DFT results

When B migration by the interstitial mechanism in IrO2 (space group P42/mnm) (at the highest saddle for diffusion in three dimensions, B next to 2 O, host Ir displaced off the lattice sites) is calculated with DFT (r2SCAN), the q_Bader(B) is 2.18 e and the boron atomic volume V from Bader partitioning is 1.9 Å³.
When the B(C)–Ga(Si) complex in 4H-silicon carbide (4H polytype, charge 0, on the C site with 4 Si at 1.89 Å and the Si site with 4 C at 1.89 to 1.90 Å, atom: B with 3 Si at 1.92 Å and 1 Ga at 2.30 Å, part of the defect) is calculated with DFT (r2SCAN), the ground-state Bader charge of B is -1.99 e.